Calculated properties

Compound & Case & Theory & Remark & O K-edge absorption intensity at the top of peak 1 of 4 (as a cross section) [Mb] & X-ray absorption cross-section σ at the 2nd of 4 O K-edge peaks [Mb] & O K-edge XANES peak cross-section (peak 3 of 4) [Mb] & Maximum cross-section of the 4th of 4 peaks in the O K-edge absorption spectrum [Mb] \\
\hline
amorphous InGaZnO4 of low density (4.75 g/cm³) & O atom (neighbours Zn at 1.83 Å (which has 3 O), Ga at 1.88 Å (4 O), In at 2.08 Å (4 O); 3.21 Å from the defect) at an O vacancy (charge +2; the missing O was bonded to 2 In and 1 Zn; nearest metals Zn at 2.4 Å, Zn at 2.8 Å, In at 2.9 Å, Ga at 3.9 Å and Zn at 4.0 Å), 1 eV broadening, energy scale calibrated to ZnO's measured peak & LAK with a full core hole on r²SCAN geometries & not checked against measurements; a learned potential made the glass; includes a lasting rearrangement of the glass & 0.77 & 0.87 & 0.51 & 0.44 \\